In experiments on ZrO2 (phase not stated), the formation enthalpy is -260 kcal/mol. At the SevenNet-0+D3(BJ) (machine-learned potential) level, polar orthorhombic zirconium oxide shows a formation energy of -3.42 eV/atom.
At the MACE-MPA-0 (machine-learned potential) level, ordered VNiGe0.25Si0.75 (space group #6) shows a formation energy of -0.52 eV/atom.
According to GGA-PBEsol, Nb2F (space group #69) has a formation energy of -0.92 eV/atom.
According to PET-OMat-S+D3(BJ) (machine-learned potential), ordered GaP0.6As0.4 (space group #160) has a formation energy of -0.35 eV/atom.
According to GGA-PBEsol, Ge2SiC (space group #8) has a formation energy of 0.34 eV/atom.
At the rev-vdW-DF2 level, AuInH4 (space group Cmmm) shows a formation energy of 0.34 eV/atom.
According to GGA-PBE, MgCdZn3S5 (space group R3m) has a formation energy of -0.88 eV/atom.
According to PET-OMat-S (machine-learned potential), IrNiGeSi (space group P21/m) has a formation energy of -0.45 eV/atom.
In the lab, InP (F-43m) shows a formation enthalpy of -88.7 kJ/mol (298 K). At the RPBE level, InP (indium monophosphide) (space group #194) shows a formation energy of 0.08 eV/atom.
According to GGA-PBE, ZrNbSiGe (space group #25) (remark: doubtful: it includes the strain energy of another functional's geometry) has a formation energy of -0.40 eV/atom.
At the GGA-PBEsol level, ordered Al0.5In0.5As (space group #156) shows a formation energy of -0.12 eV/atom.
According to GGA-PBEsol, HfZr3V2N6 (space group P-3m1) (remark: doubtful) has a formation energy of -1.35 eV/atom.
At the AM05 level, Li2FeCoO4 (space group #12) (remark: doubtful: it includes the strain energy of another functional's geometry) shows a formation energy of -1.59 eV/atom.
At the PET-OMAD-S (machine-learned potential) level, TaW3Si8 (space group #65) shows a formation energy of -0.45 eV/atom.
According to LDA, SrFePbBi (space group #139) (remark: not the ground state) has a formation energy of -0.08 eV/atom.
At the GGA-PBEsol level, Ag3ClBr2 (space group #187) shows a formation energy of -0.37 eV/atom.
At the MACE-MPA-0 (machine-learned potential) level, AlBP2 (space group #115) shows a formation energy of -0.25 eV/atom.
At the GGA-PBEsol level, CdSnH3F3 (space group #47) shows a formation energy of -0.94 eV/atom.
Experimentally, SiO2 (P42/mnm) has a formation enthalpy of -874.4 kJ/mol, or -3.0207 eV/atom (stishovite, 298 K). According to MACE-MPA-0+D3(BJ) (machine-learned potential), rutile-type silicon(IV) oxide has a formation energy of -2.90 eV/atom.
At the GGA-PBE level, CuPt2FeO4 (space group C2/m) shows a formation energy of -0.70 eV/atom.
At the GGA-PBEsol level, PbZnSeTe (space group #160) shows a formation energy of -0.31 eV/atom.
At the MACE-MPA-0 (machine-learned potential) level, RhCoAl2 (space group #123) shows a formation energy of -0.83 eV/atom.
At the r²SCAN level, YSc3Al2N6 (space group #156) (P3m1-type order, 25% pairs of dissimilar atoms) shows a formation energy of -1.80 eV/atom.
According to GGA-PBE, Fe2Ni3 (space group #166) (remark: doubtful: it includes the strain energy of another functional's geometry) has a formation energy of 0.03 eV/atom.
At the GGA-PBEsol level, ordered Ta0.2Nb0.8N (space group #12) shows a formation energy of -1.20 eV/atom.
According to PBE+U, Ag2Fe2B2O7 (space group #9) has a formation energy of -1.75 eV/atom.
At the SevenNet-0 (machine-learned potential) level, Hf5CN4 (space group #166) shows a formation energy of -1.66 eV/atom.
At the GGA-PBEsol level, TiBiO3 (space group #221) shows a formation energy of -2.05 eV/atom.
At the GGA-PBE level, Ru4GeSi3 (space group R3) (remark: doubtful: it includes the strain energy of another functional's geometry) shows a formation energy of -0.50 eV/atom.
According to SCAN, ordered Si0.5Ge0.5 (space group #194) has a formation energy of 0.44 eV/atom.
According to GGA-PBE, ReTe2 (rhenium ditelluride) (space group #194) (remark: doubtful: it includes the strain energy of another functional's geometry) has a formation energy of 0.29 eV/atom.
At the r2SCAN+D4 level, InAl2AsSb2 (space group #8) shows a formation energy of -0.31 eV/atom.